formula, system, functional, remark, result
an N vacancy near the interface of SiO2 on GaN(1-100), "1.7 Å into the GaN from interface 1, total charge +1, reaction: the N vacancy + H2 → 2 H on its cations", DFT (r2SCAN), one path at one site in one model; may include a change elsewhere in the stack; not checked against measurements, forward barrier 0.05 eV; reverse barrier 1.52 eV; reaction energy (final less initial state) -1.47 eV
"tetragonal P4mm BaTiO3 (001) grown on a SrO-terminated SrRuO3(001) bottom electrode and capped with an Ir(001) top electrode, in short circuit", "17 cation planes thick, ending in TiO2, cubic perovskite SrRuO3 and fcc Ir strained to fit the film, abrupt single-domain model, polarized away from the top interface, at the interface that the polarization points away from", r2SCAN+rVV10, not checked against measurements, distance from the film's outermost cations to the electrode's first plane 2.08 Å; buckling of the electrode's first plane 0.01 Å; Bader charge of the nearer half of the electrode 0.90 e/nm²; mean Bader charge of the film's outermost O -1.14 e; greatest height of the film's O beyond its outermost cations 0.04 Å
the reaction CH3OH* → CH3O* + H* on Mo(110) precovered with 2.3 acac per nm², "1.75 nm² cell, acac: acetylacetonate", rev-vdW-DF2, not checked against measurements; the layer has a lower arrangement that the search missed, reaction energy (each species adsorbed separately) -1.31 eV
gas-phase reaction Rh(Me-amd)(CO)2 + NH3 → Rh(NH2)(CO)2 + HMe-amd, "Me-amd: N,N'-dimethylacetamidinato", transition-state theory on ωB97M-V//PBE0-D3(BJ), not checked against measurements; the saddle lies below the separated products; the reactants first form a complex; the barrier from the reactants' complex may be much higher, log10 of the rate per molecule in s⁻¹ under 100 Pa of the co-reactant (400 °C) -1.2
"threefold-coordinated C adatom atop a second-layer C, bonded to three Si and carrying a dangling bond, near the SiO2/4H-SiC interface on the polar faces", "0.5 Å into the amorphous SiO2 from interface 1, the Si face, (0001), of 4H-SiC against SiO2, total charge 0, reaction: C• + HF → C-F + H", LC-ωPBE, "one path at one site in one model; the released atom ends up bonded, not free; an end point may not be fully relaxed; the path dips below its start; not checked against measurements", energy of the initial state relative to the neutral dangling bond alone and HF in the gas -0.12 eV
reaction Al(N(CH3)2)2I* → Al(N(CH3)2)2* + I* on Al/Cu-terminated θ-CuAl2(101), -, harmonic transition-state theory on RPBE//rev-vdW-DF2, -, "log10 of the forward rate constant in s⁻¹ (200 °C) 8.2; log10 of the forward rate constant in s⁻¹ (300 °C) 9.1; log10 of the forward rate constant in s⁻¹ (400 °C) 9.7; log10 of the backward rate constant in s⁻¹ (300 °C, per site at unit coverages) 9.5; log10 of the reaction probability per collision from the gas (300 °C) -3.9"
a-InGaZnO4 (6.9 OH/nm²), "gain peak (mostly the O-H stretch of hydrogen-bonded OH bonded to Al and In) in the infrared difference spectrum (after less before, reacting groups only, field normal to the surface, 20 cm-1 line width) of the step O-AlCl2* + H2O → O-AlCl(OH)* + HCl (earlier: AlCl3 monomer binds at O-H and loses Cl as HCl), 1.2 nm² supercell", r2SCAN+rVV10, "not checked against measurements; one small patch, and a learned potential made the glass; noisy force constants; the product may have lower forms", "infrared intensity gained (per cell, as that of one line of the same height) 110 km/mol"
the gas-phase abstraction SiF4 + SiCl3 → SiF3 + SiCl3F, -, ωB97M-V//ωB97X-D3(BJ), -, reaction enthalpy at 298 K 36.7 kJ/mol; Gibbs energy of reaction at 100 °C and 1 bar 32.6 kJ/mol; Gibbs energy of reaction at 200 °C and 1 bar 31.5 kJ/mol; Gibbs energy of reaction at 300 °C and 1 bar 30.4 kJ/mol; Gibbs energy of reaction at 400 °C and 1 bar 29.2 kJ/mol